Calculated properties

When a neutral Te vacancy (VTe) in tetragonal Li5SbTe [P4/mmm, #123] is calculated with r2SCAN+rVV10 with the RPA's correction, the RPA-corrected E_f(V_Te) is 4.16 eV. We ran r2SCAN+rVV10 with the RPA's correction on a neutral Te vacancy (VTe) in cubic RuTeS [P213, #198] and found that its RPA-corrected E_f(V_Te) is 4.20 eV.